First-principles data

zincblende boron phosphide | PBEsol | average ε∞: 9.305 | directionally averaged long-wavelength refractive index: 3.050 | birefringence (ne − no): 0.000; vs experiment: electronic permittivity = 7.8 (300 K), refractive index = 3.32 (at 488 nm, 298 K, Brewster angle)
Ra4As3PH4 (R3m) | r²SCAN (remark: doubtful) | average ε∞: 5.901 | directionally averaged long-wavelength refractive index: 2.429
Ti₂Pt₂GeC (R3m) | r²SCAN (remark: doubtful) | average ε∞: 19.14 | directionally averaged long-wavelength refractive index: 4.375
K₅RbOTe₂ (I4mm) | r²SCAN+D3(BJ)-ATM | average ε∞: 3.827 | directionally averaged long-wavelength refractive index: 1.956